formula & space group & method & magnetic moment per atom [μB/atom] \\
\hline
KMg(OH)3 & R3 & r2SCAN+rVV10 & 0.0 \\